DFT results

We ran r2SCAN on monoclinic CaPtGa2O5 (P2_1/m) and found that its cell volume per atom is 12.1 Å³ per atom.

We ran r2SCAN on monoclinic TiIn2Ge (P2_1/c) and found that its cell volume per atom is 21.5 Å³ per atom.

We ran r2SCAN on orthorhombic Sr3SnS5 (Pbcn) (no spin) and found that its cell volume per atom is 26.9 Å³ per atom.

We ran rev-vdW-DF2 on orthorhombic ordered GeSe0.5S0.5 (Pmn2_1) and found that its cell volume per atom is 21.9 Å³ per atom.

When orthorhombic Ga2SiS5 (Cmc2_1) is calculated with r2SCAN+rVV10, the cell volume per atom is 21.4 Å³ per atom.

When monoclinic YIn4N5 (P2_1) is calculated with r2SCAN, the cell volume per atom is 16.1 Å³ per atom.

When Zn3InSi (Amm2) is calculated with r2SCAN, the cell volume per atom is 18.0 Å³ per atom.

When tetragonal Fe2In2Th4AsPO10 (P4mm) is calculated with r2SCAN, the cell volume per atom is 16.2 Å³ per atom.

We ran r2SCAN+U+rVV10 on MnFe3In4O12 (P21/m) and found that its cell volume per atom is 11.7 Å³ per atom.

We ran r2SCAN on Sr2FeCo3Si4 (Cm) and found that its cell volume per atom is 16.7 Å³ per atom.

We ran r2SCAN on orthorhombic HfCuAg2 (Pmmn) and found that its cell volume per atom is 16.8 Å³ per atom.

When triclinic CoWO3(BO3) (P-1) is calculated with r2SCAN+U, the cell volume per atom is 11.0 Å³ per atom.

We ran r2SCAN+rVV10 on tetragonal Ta3Bi (P4/mmm) and found that its cell volume per atom is 21.2 Å³ per atom.

When monoclinic B5O3N3 (Cc) is calculated with r2SCAN, the cell volume per atom is 9.8 Å³ per atom.

We ran r2SCAN on monoclinic In2Ge (P2_1/m) and found that its cell volume per atom is 27.6 Å³ per atom.

When NiOsO4 (I41md) is calculated with r2SCAN+U, the cell volume per atom is 10.4 Å³ per atom.

When monoclinic Sb2SiS6 (C2/c) is calculated with r2SCAN+rVV10, the cell volume per atom is 25.6 Å³ per atom.

We ran r2SCAN on rhombohedral TaNb2C3 (R3m) and found that its cell volume per atom is 11.2 Å³ per atom.

When tetragonal La4NiSb5 (P4/nmm) (no spin) is calculated with r2SCAN+rVV10, the cell volume per atom is 30.7 Å³ per atom.

When In2AlO4 (P-1) is calculated with r2SCAN, the cell volume per atom is 12.6 Å³ per atom.

We ran r2SCAN on orthorhombic Hf3Si5 (Cmcm) and found that its cell volume per atom is 16.7 Å³ per atom.

We ran r2SCAN+rVV10 on hexagonal ZnGa2SiS6 (P6_3/mcm) and found that its cell volume per atom is 19.2 Å³ per atom.

When monoclinic SnSiF (C2/m) is calculated with r2SCAN+rVV10, the cell volume per atom is 21.1 Å³ per atom.

We ran r2SCAN+U+rVV10 on monoclinic MnFeO2(OH) (P2_1/m) and found that its cell volume per atom is 9.9 Å³ per atom.